DFT results

We ran RPBE on r2SCAN+rVV10 geometries on a shorted capacitor of tetragonal (P4mm) PbTiO3 (001) between Co-ended CoAl(001) electrodes (16 cation planes thick, ending in TiO2 below and PbO above, CsCl-type CoAl strained to fit the film, abrupt single-domain model) (remark: not checked against measurements) and found that its areal energy difference ΔE/A (polarised up minus polarised down) is -0.06 J m⁻². We ran PBEsol with a finer k-mesh on r2SCAN+rVV10 geometries on a zero-bias MIM junction of FE ZrO₂(001) (Pca2_1) with W(110) on both sides (8 cation planes thick, bcc W strained to fit the film, abrupt single-domain model, polarization counted from cubic fluorite, with 1/2 O removed for each outermost cation at its top interface) (remark: not checked against measurements) and found that its areal energy difference ΔE/A (polarised up minus polarised down) is 0.17 J m⁻².